Computed values

| Compound | Symmetry | Functional | Result |
|---|---|---|---|
| KPu2SnCl8 | P2/m | r2SCAN+U | Sn 5s PDOS per atom integrated over occupied states 1.9; mean energy of the filled tin 5s states measured from the Fermi level -7.11 eV; Sn 5p PDOS per atom integrated over occupied states 1.1; mean energy of the filled tin 5p states measured from the Fermi level -6.10 eV; Cl 3p PDOS per atom integrated over occupied states 5.4; mean energy of the filled chlorine 3p states measured from the Fermi level -5.12 eV |
| K3NpSn2Se6 | C2/m | r2SCAN+rVV10 | K 3p PDOS per atom integrated over occupied states 6.0; mean energy of the filled potassium 3p states measured from the Fermi level -14.10 eV; Np 6d PDOS per atom integrated over occupied states 2.3; Np 5f PDOS per atom integrated over occupied states 3.9; mean energy of the filled neptunium 5f states measured from the Fermi level -1.25 eV; Sn 5s PDOS per atom integrated over occupied states 1.8 |
| IrAg2Zn8 | Immm | r2SCAN | Ir 5d PDOS per atom integrated over occupied states 8.6; mean energy of the filled iridium 5d states measured from the Fermi level -2.83 eV; Ag 4d PDOS per atom integrated over occupied states 9.8; mean energy of the filled silver 4d states measured from the Fermi level -5.82 eV; Zn 3d PDOS per atom integrated over occupied states 10; mean energy of the filled zinc 3d states measured from the Fermi level -7.85 eV |
| Mg3Pt2Zn | Cmmm | r2SCAN | Pt 5d PDOS per atom integrated over occupied states 9.5; mean energy of the filled platinum 5d states measured from the Fermi level -3.30 eV; Zn 3d PDOS per atom integrated over occupied states 10; mean energy of the filled zinc 3d states measured from the Fermi level -7.67 eV |
| tetragonal NH₄RbBr₂ | I4₁/amd | r2SCAN | Rb 4p PDOS per atom integrated over occupied states 6.0; mean energy of the filled rubidium 4p states measured from the valence band edge -8.77 eV; N 2p PDOS per atom integrated over occupied states 4.2; mean energy of the filled nitrogen 2p states measured from the valence band edge -7.82 eV; H 1s PDOS per atom integrated over occupied states 0.5; mean energy of the filled hydrogen 1s states measured from the valence band edge -7.82 eV |
| tetragonal ZnAl₄ | I4/m | r2SCAN | Zn 3d PDOS per atom integrated over occupied states 9.9; mean energy of the filled zinc 3d states measured from the Fermi level -7.92 eV; Al 3p PDOS per atom integrated over occupied states 2.3; mean energy of the filled aluminum 3p states measured from the Fermi level -4.50 eV |
| orthorhombic LaY₁₄In | Amm2 | r2SCAN | In 5s PDOS per atom integrated over occupied states 1.2; mean energy of the filled indium 5s states measured from the Fermi level -5.63 eV; In 5p PDOS per atom integrated over occupied states 2.6; mean energy of the filled indium 5p states measured from the Fermi level -1.67 eV |
| tetragonal VW₂Mn₅B₂ | P4/mbm | r2SCAN | B 2p PDOS per atom integrated over occupied states 2.7; mean energy of the filled boron 2p states measured from the Fermi level -4.54 eV |